DFT results

Task: estimate the transition-state theory on HSE06-D3(BJ)//r²SCAN+rVV10 result for the reaction H* + H* → H2(g) (recombinative desorption) at the two atoms of one dimer (Ge-H and Ge-H) on 2×1-reconstructed Ge(001), otherwise Cl-terminated (2.56 nm² cell) (remark: r2SCAN+rVV10 missed its lab check on barriers).
Answer: log10(k/s⁻¹) at 300 °C -4.9, log10(k/s⁻¹) at 400 °C -2.1 and log10(k/s⁻¹) at 500 °C -0.1

Q: What does transition-state theory on r²SCAN+rVV10 give for the reaction Be (adatom) + Al (top layer) → Be (top layer) + Al (adatom) (an adatom's exchange into the top layer) on clean AlN(11$\bar{2}$0) surface (1.07 nm² cell) (remark: not checked against measurements)?
A: The log10(k/s⁻¹) at 1100 °C is 8.7, the log10(k/s⁻¹) at 1350 °C is 9.3 and the log10(k/s⁻¹) at 1600 °C is 9.8.

Task: estimate the transition-state theory on rev-vdW-DF2//r²SCAN+rVV10 result for the reaction O-Zr(NMe2)3* + NH3 → O-Zr(NH2)(NMe2)2* + HNMe2 (co-reactant's ligand exchange; following O-H* + Zr(NMe2)4 → O-Zr(NMe2)3* + HNMe2; the grafted Zr is bonded to one O and one OH of the surface) on α-cristobalite SiO2(101) with 4.9 single silanols per nm² (1.63 nm² cell) (remark: r2SCAN+rVV10 missed its lab check on barriers; a barrierless path may exist; a lower path may exist).
Answer: common logarithm of the rate constant in s⁻¹ for the adsorbed reactant to cross the barrier at 300 °C 3.5 and common logarithm of the rate constant in s⁻¹ for the adsorbed reactant to cross the barrier at 400 °C 4.8

Q: What does transition-state theory on rev-vdW-DF2//r²SCAN+rVV10 give for the reaction Si2H6(g) + H* → SiH3* + SiH4(g) (exchange with a surface group; the molecule's Si atom gives one of its own H atoms to the leaving group, and takes the surface's) at a surface Si atom on Si(001)-(2×1):H at an in-plane strain of −1.5% (2.29 nm² cell) (remark: not checked against measurements)?
A: The common logarithm of the rate constant in s⁻¹ for the adsorbed reactant to cross the barrier at 800 °C is 4.7.